* one He atom on free-standing monolayer 1H-MoS2 with two S vacancies, one in each face and as close as they can be: transition-state theory on rev-vdW-DF2 on r2SCAN+rVV10 geometries (remark: not checked against measurements; bonds of the sheet break open; rough, by a factor of ten or more; no tunnelling) per-pore rate of crossing the membrane barrier as log₁₀(r/s⁻¹), from the free gas at 25 °C and 1 bar -61.7, per-pore rate of crossing the membrane barrier as log₁₀(r/s⁻¹), from the free gas at 400 °C and 1 bar -23.6
* one NH3 molecule interacting with a free-standing graphene sheet with a naphthalene-shaped ten-atom vacancy whose 8 edge atoms are each bonded to one H atom: transition-state theory on RPBE-D3(0) on r2SCAN+rVV10 geometries (remark: not checked against measurements; rough, by a factor of ten or more; no tunnelling) per-pore rate of crossing the membrane barrier as log₁₀(r/s⁻¹), from the free gas at 25 °C and 1 bar 7.1, per-pore rate of crossing the membrane barrier as log₁₀(r/s⁻¹), from the free gas at 400 °C and 1 bar 6.6
* one NH3 molecule on a defect-free, unsupported hexagonal SiO2 bilayer membrane: transition-state theory on RPBE-D3(0) on r2SCAN+rVV10 geometries (remark: not checked against measurements; rough, by a factor of ten or more; no tunnelling) per-pore rate of crossing the membrane barrier as log₁₀(r/s⁻¹), from the free gas at 25 °C and 1 bar -13.6, per-pore rate of crossing the membrane barrier as log₁₀(r/s⁻¹), from the free gas at 400 °C and 1 bar -3.0
* one N atom on free-standing pristine graphene: transition-state theory on RPBE-D3(0) on r2SCAN+rVV10 geometries (remark: not checked against measurements; bonds of the sheet break open; the atom probably desorbs more easily than it passes; rough, by a factor of ten or more; no tunnelling) decimal logarithm of the 25 °C crossing rate in s⁻¹ over the through-sheet barrier from the as-landed state -58.5, decimal logarithm of the 400 °C crossing rate in s⁻¹ over the through-sheet barrier from the as-landed state -18.5
* one Kr atom on free-standing graphene with a six-atom hole (one ring) whose 6 rim atoms each carry one H: transition-state theory on RPBE-D3(0) on r2SCAN+rVV10 geometries (remark: not checked against measurements; rough, by a factor of ten or more; no tunnelling) per-pore rate of crossing the membrane barrier as log₁₀(r/s⁻¹), from the free gas at 25 °C and 1 bar -40.8, per-pore rate of crossing the membrane barrier as log₁₀(r/s⁻¹), from the free gas at 400 °C and 1 bar -14.9
* one Br atom on free-standing monolayer h-BN with a divacancy: transition-state theory on RPBE-D3(0) on r2SCAN+rVV10 geometries (remark: not checked against measurements; bonds of the sheet break open; only between two bound sites, not for getting free; leaving the opening costs more; rough, by a factor of ten or more; no tunnelling) decimal logarithm of the 25 °C crossing rate in s⁻¹ over the through-sheet barrier from the as-landed state -3.2, decimal logarithm of the 400 °C crossing rate in s⁻¹ over the through-sheet barrier from the as-landed state 5.4
* one Kr atom on free-standing monolayer h-BN with a six-atom hole (one ring) whose 6 rim atoms each carry one H: transition-state theory on r2SCAN+rVV10 (remark: not checked against measurements; rough, by a factor of ten or more; no tunnelling) per-pore rate of crossing the membrane barrier as log₁₀(r/s⁻¹), from the free gas at 25 °C and 1 bar -30.2, log10(prefactor/s⁻¹) for single-pore barrier crossing from the gas (p = 1 bar, T = 25 °C) 5.6, per-pore rate of crossing the membrane barrier as log₁₀(r/s⁻¹), from the free gas at 400 °C and 1 bar -10.1, log10(prefactor/s⁻¹) for single-pore barrier crossing from the gas (p = 1 bar, T = 400 °C) 5.8
* one Ar atom on free-standing monolayer h-BN with a ten-atom hole (two fused rings) whose 8 rim atoms each carry one H, the relaxed defect's two sides differ, and one is called the upper: transition-state theory on RPBE-D3(0) on r2SCAN+rVV10 geometries (remark: not checked against measurements; rough, by a factor of ten or more; no tunnelling) per-pore rate of crossing the membrane barrier as log₁₀(r/s⁻¹), from the free gas at 25 °C and 1 bar 5.6, per-pore rate of crossing the membrane barrier as log₁₀(r/s⁻¹), from the free gas at 400 °C and 1 bar 6.1
* one Ar atom + pristine monolayer graphene (free-standing): transition-state theory on rev-vdW-DF2 on r2SCAN+rVV10 geometries (remark: not checked against measurements; bonds of the sheet break open; rough, by a factor of ten or more; no tunnelling) per-pore rate of crossing the membrane barrier as log₁₀(r/s⁻¹), from the free gas at 25 °C and 1 bar -297.9, per-pore rate of crossing the membrane barrier as log₁₀(r/s⁻¹), from the free gas at 400 °C and 1 bar -128.8
* one Cl2 molecule on a substrate-free single-layer h-BN nanosheet with a triangular N-centered tetravacancy lined by 6 O atoms in place of the original rim atoms: transition-state theory on r2SCAN+rVV10 (remark: not checked against measurements; rough, by a factor of ten or more; no tunnelling) per-pore rate of crossing the membrane barrier as log₁₀(r/s⁻¹), from the free gas at 25 °C and 1 bar -22.9, log10(prefactor/s⁻¹) for single-pore barrier crossing from the gas (p = 1 bar, T = 25 °C) 3.6, per-pore rate of crossing the membrane barrier as log₁₀(r/s⁻¹), from the free gas at 400 °C and 1 bar -7.6, log10(prefactor/s⁻¹) for single-pore barrier crossing from the gas (p = 1 bar, T = 400 °C) 4.2
* one Ne atom on free-standing monolayer h-BN with a divacancy: transition-state theory on HSE06-D3(BJ) on r2SCAN+rVV10 geometries (remark: not checked against measurements; bonds of the sheet break open; rough, by a factor of ten or more; no tunnelling) per-pore rate of crossing the membrane barrier as log₁₀(r/s⁻¹), from the free gas at 25 °C and 1 bar -43.2, per-pore rate of crossing the membrane barrier as log₁₀(r/s⁻¹), from the free gas at 400 °C and 1 bar -15.6
* one H atom on free-standing monolayer 1H-WS2 with one S vacancy in the upper face: transition-state theory on RPBE-D3(0) on r2SCAN+rVV10 geometries (remark: not checked against measurements; rough, by a factor of ten or more; no tunnelling) log10 of the rate of crossing the barrier through the sheet in s⁻¹ (from where it lands from above, 25 °C) -25.0, log10 of the rate of crossing the barrier through the sheet in s⁻¹ (from where it lands from above, 400 °C) -3.9
* pristine free-standing h-BN monolayer with one F atom on its surface: transition-state theory on rev-vdW-DF2 on r2SCAN+rVV10 geometries (remark: not checked against measurements; bonds of the sheet break open; the atom probably desorbs more easily than it passes; rough, by a factor of ten or more; no tunnelling) decimal logarithm of the 25 °C crossing rate in s⁻¹ over the through-sheet barrier from the as-landed state -80.7, decimal logarithm of the 400 °C crossing rate in s⁻¹ over the through-sheet barrier from the as-landed state -28.8
* pristine free-standing h-BN monolayer with one S atom on its surface: transition-state theory on HSE06-D3(BJ) on r2SCAN+rVV10 geometries (remark: not checked against measurements; bonds of the sheet break open; the atom probably desorbs more easily than it passes; rough, by a factor of ten or more; no tunnelling) decimal logarithm of the 25 °C crossing rate in s⁻¹ over the through-sheet barrier from the as-landed state -104.6, decimal logarithm of the 400 °C crossing rate in s⁻¹ over the through-sheet barrier from the as-landed state -39.7
* one Ar atom on free-standing monolayer 1H-WS2 with two S vacancies, one in each face and as close as they can be: transition-state theory on r2SCAN+rVV10 (remark: not checked against measurements; bonds of the sheet break open; new bonds form within the sheet; an electronic state is unsure; rough, by a factor of ten or more; no tunnelling) per-pore rate of crossing the membrane barrier as log₁₀(r/s⁻¹), from the free gas at 25 °C and 1 bar -126.2, log10(prefactor/s⁻¹) for single-pore barrier crossing from the gas (p = 1 bar, T = 25 °C) 5.5, per-pore rate of crossing the membrane barrier as log₁₀(r/s⁻¹), from the free gas at 400 °C and 1 bar -52.6, log10(prefactor/s⁻¹) for single-pore barrier crossing from the gas (p = 1 bar, T = 400 °C) 5.7
* atomic He (one atom) on free-standing graphene with a single-ring hexavacancy lined by 6 N atoms in place of its rim carbons: transition-state theory on RPBE-D3(0) on r2SCAN+rVV10 geometries (remark: not checked against measurements; rough, by a factor of ten or more; no tunnelling) per-pore rate of crossing the membrane barrier as log₁₀(r/s⁻¹), from the free gas at 25 °C and 1 bar 5.9, per-pore rate of crossing the membrane barrier as log₁₀(r/s⁻¹), from the free gas at 400 °C and 1 bar 6.9
* one Cl atom on free-standing pristine monolayer 1H-WS2: transition-state theory on r2SCAN+rVV10 (remark: not checked against measurements; the atom probably desorbs more easily than it passes; rough, by a factor of ten or more; no tunnelling) decimal logarithm of the 25 °C crossing rate in s⁻¹ over the through-sheet barrier from the as-landed state -134.9, log10 of the prefactor for crossing the barrier through the sheet in s⁻¹ (from where it lands, 25 °C) 10.3, decimal logarithm of the 400 °C crossing rate in s⁻¹ over the through-sheet barrier from the as-landed state -53.8, log10 of the prefactor for crossing the barrier through the sheet in s⁻¹ (from where it lands, 400 °C) 10.5
* one C atom interacting with a free-standing 1H-WS2 monolayer containing one V_S on its top face: transition-state theory on HSE06-D3(BJ) on r2SCAN+rVV10 geometries (remark: not checked against measurements; bonds of the sheet break open; only between two bound sites, not for getting free; rough, by a factor of ten or more; no tunnelling) log10 of the rate of crossing the barrier through the sheet in s⁻¹ (from where it lands from above, 25 °C) -76.3, log10 of the rate of crossing the barrier through the sheet in s⁻¹ (from where it lands from above, 400 °C) -26.5
* single F atom on freestanding graphene with one C monovacancy: transition-state theory on rev-vdW-DF2 on r2SCAN+rVV10 geometries (remark: not checked against measurements; only between two bound sites, not for getting free; rough, by a factor of ten or more; no tunnelling) decimal logarithm of the 25 °C crossing rate in s⁻¹ over the through-sheet barrier from the as-landed state -38.6, decimal logarithm of the 400 °C crossing rate in s⁻¹ over the through-sheet barrier from the as-landed state -10.0
* one H2 molecule on free-standing pristine monolayer InSe: transition-state theory on RPBE-D3(0) on r2SCAN+rVV10 geometries (remark: not checked against measurements; rough, by a factor of ten or more; no tunnelling) per-pore rate of crossing the membrane barrier as log₁₀(r/s⁻¹), from the free gas at 25 °C and 1 bar -24.7, per-pore rate of crossing the membrane barrier as log₁₀(r/s⁻¹), from the free gas at 400 °C and 1 bar -7.0
* one Ne atom on free-standing graphene with a divacancy: transition-state theory on r2SCAN+rVV10 (remark: not checked against measurements; rough, by a factor of ten or more; no tunnelling) per-pore rate of crossing the membrane barrier as log₁₀(r/s⁻¹), from the free gas at 25 °C and 1 bar -92.0, log10(prefactor/s⁻¹) for single-pore barrier crossing from the gas (p = 1 bar, T = 25 °C) 5.2, per-pore rate of crossing the membrane barrier as log₁₀(r/s⁻¹), from the free gas at 400 °C and 1 bar -37.5, log10(prefactor/s⁻¹) for single-pore barrier crossing from the gas (p = 1 bar, T = 400 °C) 5.6
* pristine free-standing h-BN monolayer with one O atom on its surface: transition-state theory on HSE06-D3(BJ) on r2SCAN+rVV10 geometries (remark: not checked against measurements; bonds of the sheet break open; the atom probably desorbs more easily than it passes; rough, by a factor of ten or more; no tunnelling) decimal logarithm of the 25 °C crossing rate in s⁻¹ over the through-sheet barrier from the as-landed state -50.2, decimal logarithm of the 400 °C crossing rate in s⁻¹ over the through-sheet barrier from the as-landed state -15.0
* one Cl atom on free-standing pristine hexagonal bilayer SiO2: transition-state theory on rev-vdW-DF2 on r2SCAN+rVV10 geometries (remark: not checked against measurements; the atom probably desorbs more easily than it passes; rough, by a factor of ten or more; no tunnelling) decimal logarithm of the 25 °C crossing rate in s⁻¹ over the through-sheet barrier from the as-landed state 0.7, decimal logarithm of the 400 °C crossing rate in s⁻¹ over the through-sheet barrier from the as-landed state 6.5
* one He atom on free-standing monolayer h-BN with a six-atom hole (one ring) whose 6 rim atoms each carry one H: transition-state theory on rev-vdW-DF2 on r2SCAN+rVV10 geometries (remark: not checked against measurements; rough, by a factor of ten or more; no tunnelling) per-pore rate of crossing the membrane barrier as log₁₀(r/s⁻¹), from the free gas at 25 °C and 1 bar -1.3, per-pore rate of crossing the membrane barrier as log₁₀(r/s⁻¹), from the free gas at 400 °C and 1 bar 3.4